{"formula": "InCl₃ on the bare p(2×2)-reconstructed Si(100) surface with buckled dimers", "case": "coverage 0.85 per nm², intact", "xc": "r²SCAN+rVV10", "remark": "partly dissociated, with a bond stretched by over 18%; at best metastable, as a reacted form is lower in r2SCAN+rVV10", "vacuum level shift upon adsorption [eV]": 0.61}